Formula	Symmetry	Case	Theory	Remark	Result
Al6Si5	R-3c	-	DFT-PBEsol	-	elastic tensor component C$_{33}$ 169.8 GPa; elastic tensor component C$_{44}$ 39.46 GPa; Hill-averaged Poisson ratio 0.273; speed of sound (longitudinal, polycrystalline) 7.587 km/s; speed of sound (shear waves, polycrystal) 4.237 km/s; elastic Debye temperature θ$_{D}$ 525.9 K
TaCu$_{3}$	Pm$\bar{3}$m, #221	-	EAM (force field)	-	average volume per atom 12 Å³ per atom
Y$_{2}$Tl$_{2}$Te$_{3}$S	Cm, #8	-	DFT-PBEsol	-	effective mass of electrons 0.73 m₀
Ba2LaTaO6	C2/m	-2% biaxial strain in the (001) plane	GW (G0W0 from HSE06)	-	computed smallest direct gap 5.676 eV
SnPt$_{2}$S$_{2}$Se$_{4}$	C2/m, #12	-	r²SCAN+rVV10	-	average volume per atom 22 Å³ per atom
Li2MgZnH6	R3	at 6 GPa	r²SCANh	-	computed smallest direct gap 4.310 eV
TiAuB	Cmcm, #63	-	DFT-HSE06	-	computed energy gap 0.0 eV
CaZn$_{2}$P$_{2}$	P$\bar{3}$m1, #164	(0001)-plane biaxial strain: +1.5%	PBEsol+D3(BJ)	-	computed energy gap 0.7 eV
MgHfNi2	Cmmm	-	DFT-HSE06	-	near-Fermi-level density of states (DOS, window half-width ≈ 0.4 eV) 0.478 states/eV per atom
Mo$_{2}$Si$_{3}$C$_{5}$	R3m, #160	(0001)-plane biaxial strain: -1%	HISS	-	computed energy gap 0.0 eV
Ir$_{2}$PtNiAl$_{2}$	P4mm, #99	with the lattice vectors of Co$_{2}$PtNiAl$_{2}$	LAK	-	near-Fermi-level density of states (DOS, window half-width ≈ 0.2 eV) 0.594 states/eV per atom
ordered HfS$_{1.5}$Se$_{0.5}$	P$\bar{3}$m1, #164	-	vdW-DF3-opt2	-	computed energy gap 0.7 eV
Ni$_{2}$AgSn$_{2}$	P3m1, #156	-	DFT-PBEsol	-	lowest optical-branch frequency at the BZ center (negative for an imaginary mode) 92.79 1/cm; ρ$_{ph}$(300 K) in the ab plane 8.570 uOhm cm; c-axis electron-phonon resistivity at 300 K 17.57 uOhm cm; electron-phonon coupling constant λ 0.196; electron MFP at 300 K 13.67 nm
MgGeBi$_{2}$	I$\bar{4}$2d, #122	-	PET-OMat-S (machine-learned potential)	without LO-TO splitting	maximum zone-center phonon frequency (no LO-TO splitting) 218 1/cm
PbZn4Te2Se3	Cm	-	DFT-r2SCAN	-	ε$_{s}$ 12
In$_{5}$P$_{3}$AsSb	Cm, #8	(001)-plane biaxial strain: +2.25%	evGW@r²SCAN	-	computed energy gap 0.5 eV